DFT results

* Ni8MnMg3 (R3m): r2SCAN atomic volume 12.6 Å^3/atom
* In2ZnMg6 (P-62m): r2SCAN interband contribution to ε2 at 0.5 eV 53, interband contribution to ε2 at 0.75 eV 48, interband contribution to ε2 at 1 eV 49, interband contribution to ε2 at 1.25 eV 46, interband contribution to ε2 at 1.5 eV 68, interband contribution to ε2 at 2 eV 28
* Np2SrNa3S6 (C2/m): r2SCAN magnetization 0.28 T, spin polarization P at the Fermi energy 100 %
* Zn3PtIr2La3 (P-62m): r2SCAN mean atoms-in-molecules (AIM) basin volume for La 20.8 Å3, mean atoms-in-molecules (AIM) basin volume for Ir 26.7 Å3, mean atoms-in-molecules (AIM) basin volume for Pt 25.3 Å3, mean atoms-in-molecules (AIM) basin volume for Zn 16.2 Å3